Computed values

Calculations on KTlInF7 in Imma (Imm2 order with 0% unlike pairs) with PBEsol yield an electron effective mass of 0.48 electron masses. With r²SCAN, we obtain for Fr<sub>3</sub>KBr<sub>4</sub> in Cmmm, #65 (+3% strain along [010], no Poisson relaxation) an electron effective mass of 0.37 electron masses. Calculations on RbY2TlSe4 in P-6m2 (+1% biaxial strain in the (11-20) plane) with HSE06 (remark: doubtful) yield an electron effective mass of 0.71 electron masses. Calculations on SnSi5 in R32 with GAM yield an electron effective mass of 0.30 electron masses. Calculations on AgInP<sub>2</sub>SeS<sub>5</sub> in P1, #1 with r²SCAN yield an electron effective mass of 0.34 electron masses. Calculations on AlScGe<sub>2</sub>O<sub>7</sub> in C2, #5 with r²SCAN yield an electron effective mass of 0.44 electron masses. With rev-vdW-DF2, we obtain for HfRe<sub>2</sub>S<sub>3</sub>Se<sub>2</sub>Te in Cm, #8 (-1.6% isotropic strain within the (001) plane) (remark: doubtful) an electron effective mass of 1.24 electron masses. With r²SCAN, we obtain for BeO in P42/mnm (-3% uniaxial strain along [100], other dimensions held) an electron effective mass of 0.59 electron masses. With HSE06, we obtain for zinc antimonate in C2/m, #12 an electron effective mass of 0.26 electron masses. Calculations on PbH<sub>3</sub>BrClF in Pnma, #62 with r²SCAN+D3(BJ) yield an electron effective mass of 1.69 electron masses. With PBEsol, we obtain for PbZnSe2 in I-42d (remark: doubtful: it relaxed to a cell whose proportions differ from the given one's by over 8%) an electron effective mass of 0.32 electron masses. With r²SCAN, we obtain for cotunnite hafnium oxide in Pnma, #62 (+3% isotropic strain within the (001) plane) an electron effective mass of 0.91 electron masses.